Calculated properties

According to r²SCAN, FrCs3Br4 (Cmmm) ((010) biaxial strain, ε = -2.25%) has an atomic volume of 47.8 A^3/atom. According to MACE-MPA-0 (machine-learned potential), TiNiCu2 (P4/nmm) has an elastic stiffness coefficient c44 of 57.58 GPa and a Poisson's ratio (Voigt–Reuss–Hill average) of 0.380. At the PET-MAD-S 1.6 (machine-learned potential) level, ordered In0.6Ga0.4As0.2Sb0.8 (R3m) shows an atomic volume of 31.2 A^3/atom. At the r²SCAN level, NbRuIrCo (Pmmm) ((001) biaxial strain, ε = +1.6%) shows a frequency of the lowest Γ-point optical mode (negative values denote imaginary frequencies) of 134.7 1/cm.